| Formula | Symmetry | Case | Method | Remark | Result | measured |
|---|---|---|---|---|---|---|
| Ti<sub>2</sub>W<sub>2</sub>CN | I-4m2 | - | DFT (PBEsol) | - | density of states within about 0.2 eV of the Fermi energy 0.753 states/eV per atom | - |
| SbBN<sub>2</sub> | P-3m1 | uniaxial strain ∥ [0001]: +4.5% | rev-vdW-DF2 | - | average electron effective mass 0.52 mₑ | - |
| Ag<sub>3</sub>IBr<sub>2</sub> | P-3m1 | - | RPBE | - | computed smallest direct gap 1.151 eV | - |
| LaFePtGe2 | I-4m2 | +1.5% biaxial strain in the (001) plane | DFT (PBE) | - | strain component in the direction normal to (001) -1.516 % | - |
| SiSn | P6<sub>3</sub>mc | under an applied pressure of 2 GPa | DFT (PBEsol) | - | unit-cell edge length a 4.195 angstrom; unit-cell edge length c 20.58 angstrom; ρ 4.663 g/cm³; mean NN distance 2.567 angstrom; minimum distance from Si to its nearest neighbors 2.566 angstrom; d<sub>max</sub> from Si to its first coordination shell 2.584 angstrom | - |
| SnSiO<sub>4</sub> | Cmmm | - | DFT (PBEsol) | - | computed smallest direct gap 2.071 eV | - |
| BaPbTi<sub>2</sub>O<sub>6</sub> | Cm | - | r2SCAN meta-GGA | - | ΔE<sub>f</sub> -3.01 eV per atom | - |
| HgZnSeTe | Pmm2 | - | PET-OMat-S (machine-learned potential) | without LO-TO splitting | highest optical phonon frequency at Γ 168 cm-1 | - |
| RbCuMnS2 | I-4m2 | - | DFT (PBEsol) | - | net magnetic moment μ 1.00 μB/atom | - |
| NbRuSi | F-43m | on the lattice of VRuSi | DFT (PBEsol) | - | computed band gap 0.00 eV | unstrained NbRuSi (TiFeSi type, oI36, Ima2): band gap 0 eV (a metal, no gap) |
| tetragonal tungsten(VI) oxide | P4/nmm | +1.5% biaxial strain parallel to (001) | PET-OMat-S (machine-learned potential) | doubtful: the result may have an error that comes from the set-up or the analysis | softest optical mode frequency at q = 0 (negative if unstable) -125.9 cm-1 | - |
| Ag<sub>2</sub>IBr | Imma | - | HSE06@PBE | - | computed band gap 1.74 eV | - |